Within DFT (r2SCAN), Al2Mo3O8 (P63mc, hexagonal) is found to have a largest atom-resolved magnetic moment of 0.62 Bohr magnetons and a magnetization of 0.00 T. Within DFT (r2SCAN), GaRuO4 (P21/c, monoclinic) is found to have a largest atom-resolved magnetic moment of 1.40 Bohr magnetons, a magnetization of 0.00 T and an energy gain of the FM state over the most stable alternative spin configuration of -157 meV per magnetic atom. NaYCu2O4 (I4/mmm) was studied in r2SCAN+U, where its largest atom-resolved magnetic moment equals 0.55 Bohr magnetons, its magnetization equals 0.00 T and its energy gain of the FM state over the most stable alternative spin configuration equals -150 meV per magnetic atom. Within DFT (r2SCAN), Gd2AsO2 (Cmce, orthorhombic) is found to have a largest atom-resolved magnetic moment of 6.84 Bohr magnetons, a magnetization of 0.00 T and an energy gain of the FM state over the most stable alternative spin configuration of -6 meV per magnetic atom. Ti4V4Fe14NiBeSi8 (F-43m) was studied in DFT (r2SCAN), where its largest atom-resolved magnetic moment equals 1.49 Bohr magnetons, its magnetization equals 0.07 T and its abs((N_↑ − N_↓)/(N_↑ + N_↓)) at EF equals 3 %. BaMn2NHTe2 (Imm2, orthorhombic) was studied in DFT (r2SCAN), where its largest atom-resolved magnetic moment equals 3.72 Bohr magnetons, its magnetization equals 0.00 T and its energy gain of the FM state over the most stable alternative spin configuration equals -116 meV per magnetic atom. Mn3FeNi6 (Pm, monoclinic) was studied in DFT (r2SCAN), where its largest atom-resolved magnetic moment equals 3.59 Bohr magnetons, its magnetization equals 1.81 T, its abs((N_↑ − N_↓)/(N_↑ + N_↓)) at EF equals 27 % and its energy gain of the FM state over the most stable alternative spin configuration equals 16 meV per magnetic atom. Within DFT (r2SCAN), WBO3 (R-3c, rhombohedral) is found to have a largest atom-resolved magnetic moment of 1.48 Bohr magnetons, a magnetization of 0.00 T and an energy gain of the FM state over the most stable alternative spin configuration of -49 meV per magnetic atom. LiTiMoO4 (P4122, tetragonal) was studied in r2SCAN+U, where its largest atom-resolved magnetic moment equals 1.68 Bohr magnetons, its magnetization equals 0.00 T and its energy gain of the FM state over the most stable alternative spin configuration equals -129 meV per magnetic atom. Cs8Pt (I4/m) was studied in DFT (r2SCAN), where its largest atom-resolved magnetic moment equals 0.02 Bohr magnetons, its magnetization equals 0.00 T and its abs((N_↑ − N_↓)/(N_↑ + N_↓)) at EF equals 0.00 %. AgCuF5 (C2/c, monoclinic) was studied in DFT (r2SCAN), where its largest atom-resolved magnetic moment equals 1.07 Bohr magnetons and its magnetization equals 0.00 T. Within r2SCAN+rVV10, La4O (Pm-3m, cubic) is found to have a largest atom-resolved magnetic moment of 0.08 Bohr magnetons, a magnetization of 0.03 T and an abs((N_↑ − N_↓)/(N_↑ + N_↓)) at EF of 7 %.